Computed values

PBEsol, with the gap widened to HSE06's run on Cu2GaAlSe4 (I-4), carriers: electrons finished: electronic dielectric constant with a scissor shift to the HSE06 band gap = 7.4, ε_static (Eg widened to the HSE06 value) = 9.6
r²SCAN run on Li2La2Y4Ga (No. 139) finished: maximum phonon frequency ω_max at the Gamma point (no NAC) = 292 1/cm, frequency of the lowest-lying optical mode = 37 1/cm, frequency of La vibrating in phase with its periodic images = 63 1/cm